Compound; Space group; System; Functional; Remark; Surface energy σ [J m⁻²]
PbWS4; I41/a; (001)-oriented surface, slab thickness = 3.9 Å; PET-MAD-S 1.6 (machine-learned potential); -; 0.16
Cu3Al2; C2/m; (001)-oriented surface, slab thickness = 8.6 Å; EAM (force field); -; 1.56
SnCSi6; R3m; (11-20)-oriented surface, slab thickness = 7.5 Å; r2SCAN+rVV10; doubtful: it includes the strain energy of another functional's geometry; 1.16
Li3N-type Na3N; -; (11-20)-oriented surface, slab thickness = 6.6 Å; SevenNet-l3i5 (machine-learned potential); -; 0.30